{"formula": "antipolar orthorhombic (Pbca) ZrO2 co-doped with 6.25 cat.% In and 6.25 cat.% Ta", "case": "0 GPa, Zr28In2Ta2O64 quasirandom supercell, single configuration", "xc": "DFT-r2SCAN", "remark": "not checked against measurements", "min(apc, bpc, cpc) [Å]": 5.038, "intermediate axis length of the pseudocubic unit cell [Å]": 5.094, "maximum pseudocubic lattice parameter [Å]": 5.262}
{"formula": "Si/Ti co-doped tetragonal ZrO2 (P42/nmc) with 6.25% Si and 6.25% Ti on the cation sites", "case": "0 GPa, Zr28Si2Ti2O64 quasirandom supercell, single configuration", "xc": "DFT-HSE06", "remark": "not checked against measurements; the tetragonal cell is distorted, and is tetragonal only on average", "min(apc, bpc, cpc) [Å]": 5.026, "intermediate axis length of the pseudocubic unit cell [Å]": 5.056, "maximum pseudocubic lattice parameter [Å]": 5.249}
{"formula": "antipolar o-ZrO2 (Pbca) with 6.25% Be cation substitution compensated by 3.12% vacancies on the O sublattice", "case": "0 GPa, Zr30Be2O62 quasirandom supercell, single configuration", "xc": "r2SCAN+rVV10", "remark": "not checked against measurements", "min(apc, bpc, cpc) [Å]": 5.050, "intermediate axis length of the pseudocubic unit cell [Å]": 5.102, "maximum pseudocubic lattice parameter [Å]": 5.226}
{"formula": "ZrO2, tetragonal, S.G. P42/nmc, 6.25% of cation sites occupied by Ce", "case": "+3% biaxial strain relative to the polar phase's (111) plane, lowest-energy orientation for this phase, one Zr30Ce2O64 SQS cell", "xc": "DFT (LDA)", "remark": "not checked against measurements; the tetragonal cell is distorted, and is tetragonal only on average", "min(apc, bpc, cpc) [Å]": 5.088, "intermediate axis length of the pseudocubic unit cell [Å]": 5.135, "maximum pseudocubic lattice parameter [Å]": 5.215}
{"formula": "antipolar o-ZrO2 (Pbca) with 6.25% Al cation substitution compensated by 1.56% vacancies on the O sublattice", "case": "+2% biaxial strain relative to the polar phase's (001) plane, lowest-energy orientation for this phase, one Zr30Al2O63 SQS cell", "xc": "DFT-r2SCAN", "remark": "not checked against measurements", "min(apc, bpc, cpc) [Å]": 4.948, "intermediate axis length of the pseudocubic unit cell [Å]": 5.155, "maximum pseudocubic lattice parameter [Å]": 5.382}
{"formula": "orthorhombic Pca2₁ HfO2", "case": "coherent with the (011) plane of the polar phase at +3% biaxial strain, in its own most stable orientation", "xc": "r2SCAN+rVV10", "remark": "not checked against measurements", "min(apc, bpc, cpc) [Å]": 5.032, "intermediate axis length of the pseudocubic unit cell [Å]": 5.077, "maximum pseudocubic lattice parameter [Å]": 5.388}
{"formula": "antipolar orthorhombic (Pbca) ZrO2 with Sc on 12.5% of the cation sites and Ta on 12.5% of the cation sites", "case": "stress-free, one quasi-random Zr24Sc4Ta4O64 cell", "xc": "r2SCAN+rVV10", "remark": "not checked against measurements", "min(apc, bpc, cpc) [Å]": 4.999, "intermediate axis length of the pseudocubic unit cell [Å]": 5.057, "maximum pseudocubic lattice parameter [Å]": 5.227}
{"formula": "P42/nmc tetragonal Hf0.5Zr0.5O2, Mg on 3.12% of cation sites, compensating O vacancies on 1.56% of O sites", "case": "+1% biaxial strain relative to the polar phase's (111) plane, lowest-energy orientation for this phase, one Zr16Hf15MgO63 SQS cell", "xc": "DFT-r2SCAN", "remark": "not checked against measurements; the tetragonal cell is distorted, and is tetragonal only on average", "min(apc, bpc, cpc) [Å]": 5.081, "intermediate axis length of the pseudocubic unit cell [Å]": 5.098, "maximum pseudocubic lattice parameter [Å]": 5.207}